First-principles data

ScGaN2 in Cm, (010) surface, 8.4 Å film by HSE06 => mean NN distance 1.934 angstrom, film thickness t from the outermost nuclear positions 6.933 angstrom, shortest nearest-neighbor distance 1.812 angstrom
CoAu5In4 in Cm, (010)-oriented surface, 4.4 Å film by PBEsol => mean NN distance 2.651 angstrom, film thickness t from the outermost nuclear positions 3.063 angstrom, shortest nearest-neighbor distance 2.509 angstrom
Ta4Rh5In in P4/mmm, (110) surface, 4.1 Å film by r2SCAN => mean NN distance 2.630 angstrom, film thickness t from the outermost nuclear positions 2.293 angstrom, shortest nearest-neighbor distance 2.539 angstrom
HgGeSe in Pmn21, (110)-oriented surface, 13.3 Å film by PBEsol => mean NN distance 2.668 angstrom, film thickness t from the outermost nuclear positions 11.66 angstrom, shortest nearest-neighbor distance 2.470 angstrom
Y4ScSb5, (100) film, about 14 Å thick ({310} on the underlying cubic axes), with La for the outermost Y by PBEsol => mean NN distance 2.954 angstrom, out-of-plane distance between the outermost atoms 13.72 angstrom, nearest-neighbour distance from a substitution site to the rest of the slab 3.034 angstrom
Bi2Sb4STe8 in Cm, atomically thin sheet, 2 layers by HSE06+D3 => mean NN distance 2.969 angstrom, out-of-plane distance between the outermost atoms 17.72 angstrom, mean interlayer distance 10.34 angstrom
Au3InSb2 in I4/mmm, (110)-oriented surface, 5.6 Å film by r2SCAN => mean NN distance 2.739 angstrom, film thickness t from the outermost nuclear positions 2.999 angstrom, shortest nearest-neighbor distance 2.720 angstrom
Cu2O in P43212, (100) surface, 3.7 Å film by r2SCAN => mean NN distance 1.848 angstrom, shortest nearest-neighbor distance 1.809 angstrom
PdAu4Ag3 in I4/mmm, (100) surface, 8.1 Å film by r2SCAN => mean NN distance 2.837 angstrom, film thickness t from the outermost nuclear positions 6.274 angstrom, shortest nearest-neighbor distance 2.805 angstrom
CaTlTeI in R3m, atomically thin sheet, 3 layers by r2SCAN+rVV10 => mean NN distance 3.163 angstrom, out-of-plane distance between the outermost atoms 22.63 angstrom, mean interlayer distance 8.581 angstrom
SrZnAsF in P4/nmm, (100)-oriented surface, 6.1 Å film by HSE06 => mean NN distance 2.425 angstrom, film thickness t from the outermost nuclear positions 4.506 angstrom, shortest nearest-neighbor distance 2.369 angstrom
CoAsS in Pmn21, (010)-oriented surface, 4.5 Å film by r2SCAN => mean NN distance 2.174 angstrom, film thickness t from the outermost nuclear positions 4.058 angstrom, shortest nearest-neighbor distance 2.126 angstrom